DFT results

According to r2SCAN on HSE06 geometries, Mg(Ti) in rutile TiO2 (charge -1, spin 1/2, about Cs symmetry, nucleus: Ti with 6 O at 1.84 to 2.08 Å, 2.08 Å from the atom with the most spin) (remark: this charge is never the stable one; in a test radical the isotropic part was over 25% off the all-electron value) has a ⁴⁷Ti isotropic hyperfine coupling constant of 4.72 MHz and an A_dip(⁴⁷Ti) (A∥ = A_iso + 2A_dip) of -0.22 MHz.